First-principles data

With optB88-vdW, we obtain for Ag3In3TeSe5 in Cm, No. 8 (remark: doubtful: it includes the strain energy of another functional's geometry) an energy of mixing from AgInSe2 and AgInTe2 in the R-3m structure of 5.013 meV/atom.